Calculated properties

Within r2SCAN+rVV10, the band of the Si-O stretch of OH bonded to Hf and Si (one mode per cell) at the reacting site before the step O-Hf(OMe)3* + H2O → O-Hf(OH)(OMe)2* + MeOH (earlier: Hf(OMe)4 monomer binds at O-H and loses OMe as MeOH) on alpha-cristobalite SiO2 (101) surface carrying 4.9 × 10¹⁴ single silanols/cm² (1.6 nm² cell) (remark: such values missed their lab check in r2SCAN+rVV10) is found to have a vibrational frequency in the harmonic approximation of 853 cm⁻¹ and a harmonic frequency with H replaced by D of 858 cm⁻¹.
Within PBEsol, the band of the antisymmetric Hf-O stretch of O bonded to four Hf (mixed with the antisymmetric Hf-O stretch of O bonded to three Hf; one mode per cell) at the reacting site after the step HfCl4 → HfCl3* + Cl* on bare monoclinic HfO2(-111) (1.3 nm² cell) (remark: such values missed their lab check in r2SCAN+rVV10; the product may have lower forms; less sure, as it couples to atoms that were held) is found to have a vibrational frequency in the harmonic approximation of 448 cm⁻¹.
The band of the C-H stretch of CH3 bonded to C (the lower in wavenumber of 2 such; one mode per cell) at the reacting site after the step AlMe2(OiPr) → AlMe(OiPr)* + Me* on bare ruthenium (0001) substrate (1.0 nm² cell) was studied in rev-vdW-DF2 (remark: such values missed their lab check in r2SCAN+rVV10; the product may have lower forms), where its vibrational frequency in the harmonic approximation equals 2822 cm⁻¹.
The sodium-silicon pair (Na_Zn–Si_Zn) in wurtzite zinc oxide [#186] (charge +1, C1 symmetry, local vibrational mode: the 2nd highest of 4) was studied in RPBE at r2SCAN's lattice (remark: its lab check passed, but had no case like this), where its vibrational frequency in the harmonic approximation equals 821 cm⁻¹.